{"formula": "single Sb adatom at a square-microfacet (A-type) step on the Zn(0001) surface", "xc": "transition-state theory on r2SCAN+rVV10", "remark": "this method missed its lab check on barriers", "jump rate per path parallel to the step at its foot, 25 °C [s⁻¹]": 900, "jump rate per path parallel to the step at its foot, 100 °C [s⁻¹]": 72000, "jump rate per path parallel to the step at its foot, 250 °C [s⁻¹]": 1.1e+07, "jump rate per path parallel to the step at its foot, 400 °C [s⁻¹]": 1.7e+08}